With TASK, we obtain for vacant N site near the boundary between non-crystalline Al2O3 and non-crystalline Si3N4 (layer: amorphous Si3N4, distance from interface 2: 4.1 Å, bonded atoms: 2 Si) (remark: one site in one model; the same calculation in HSE06 missed its lab check) an ε(+1/0) − E_VBM, a-Si3N4 of 2.04 eV and an ε(0/-1) − E_VBM, a-Si3N4 of 2.69 eV.

With DFT-r2SCAN, we obtain for Ge on Si's site near the interface of SiO2 on Si3N4 (0.9 Å into the amorphous SiO2 from interface 2, at a site bonded to 1 N + 3 O) (remark: one site in one model; the same calculation in HSE06 missed its lab check) an ε(0/-2) − E_VBM, a-Si3N4 of 2.49 eV.

With DFT-HSE06, we obtain for an N vacancy near the interface of Si3N4 on the polar faces of Al0.25Ga0.75N (3.9 Å into the Al0.25Ga0.75N from interface 1, the metal face, (0001), of Al0.25Ga0.75N against Si3N4, at a site bonded to 4 Ga) (remark: one site in one model; this method missed its lab check) an ε(+1/0) − E_VBM, a-Si3N4 of 2.22 eV, a separation between the amorphous Si3N4 conduction-band edge and the +1/0 trap level, E_C − E_t of 2.22 eV, a Fermi level position above the Al0.25Ga0.75N VBM where the stable charge state changes between 0 and -1 of 3.28 eV, a (0/-1) charge transition level below the CBM of Al0.25Ga0.75N of 0.44 eV, an ε(0/-1) − E_VBM, a-Si3N4 of 2.49 eV and a separation between the amorphous Si3N4 conduction-band edge and the 0/-1 trap level, E_C − E_t of 1.96 eV.

Calculations on H interstitial near the Si3N4–Si(111) interface (5.8 Å from interface 1 into the Si, q = +1: bonded to 2 Si, q = -1: bonded to 1 Si) with DFT-HSE06 (remark: one site in one model; a metastable level; this method missed its lab check) yield an ε(0/-1) − E_VBM, a-Si3N4 of 2.22 eV and a separation between the amorphous Si3N4 conduction-band edge and the 0/-1 trap level, E_C − E_t of 2.22 eV.